DFT results

| Formula | Space group | Case | Theory | net spin moment [μ_B/atom] |
|---|---|---|---|---|
| Fe7Al2 | P-3m1 | at 3 GPa | r2SCAN | 1.9 |